{"compound": "vitreous Zr2Al2O7", "system": "one H2 molecule, lowest-energy solute site in one amorphous cell, centred 2.38 Å from the nearest atom of the solute-free host, minimum solute–host separation r(H–O) = 2.11 Å", "method": "rev-vdW-DF2 on r2SCAN+rVV10 geometries", "remark": "not checked against measurements; a learned potential made the glass; for the intact gas, which may also react with the glass", "solution energy (relative to the free gas, negative if bound) [eV]": 0.21}